Computed values

orthorhombic intermetallic Zr₅Ir [Cmmm, #65] / PET-OMat-S (machine-learned potential) / volume: 21 Å³/atom
InGaAlP3 [C2221] / DFT (LDA) (remark: doubtful: it includes the strain energy of another functional's geometry) / energy of formation: -0.4 eV/atom
hexagonal cesium yttrium telluride CsYTe₂ [P6₃/mmc, #194] / DFT-PBEsol / hole mass (harmonic mean over directions): 0.405 m_e / shear modulus (Hill average): 16.94 GPa / Young's modulus (Hill average): 42.60 GPa / elastic constant C11: 47.46 GPa / elastic constant C12: 18.47 GPa
tetragonal intermetallic Cd₃Pt₄Zn [I4/mmm, #139] / r2SCAN+SOC / density of states within about 0.2 eV of the Fermi level: 0.253 states/eV per atom
B1 PbS, uniaxial strain ε = +0.5% along [110] / DFT-PBEsol / energy relative to the unstrained cell: 0.088 meV/atom / uniaxial stress, positive in tension: 0.320 GPa
trigonal gallium aluminum nitride GaAl₃N₄ [P3m1, #156], uniaxial strain ε = +0.75% along [0001] / DFT-PBEsol / volume: 11 Å³/atom
Mn2N [P63/mmc], +2.4% biaxial strain in the (0001) plane / vdW-DF-cx / density of states within about 0.2 eV of the Fermi level: 0.809 states/eV per atom / energy relative to the unstrained cell: 18.97 meV/atom / mean in-plane stress, positive in tension: 14.43 GPa
tetragonal intermetallic CoPt₂Cu [P4/mmm, #123] / PBEsol+DMFT / largest lasting moment of a d shell in the paramagnet: 1.485 μB / largest instantaneous moment of a d shell: 1.861 μB / mass enhancement of the quasiparticles: 2.725